Calculated properties

Crystal	Space group	System	Functional	Remark	Hole mass (harmonic mean over directions) [m_e]
In2 S3 Te2	C2/m	-	TASK	-	0.273
K1 Na1 O4 Zn3	Cm	+1.5% biaxial strain in the (001) plane	DFT-PBEsol	doubtful	1.060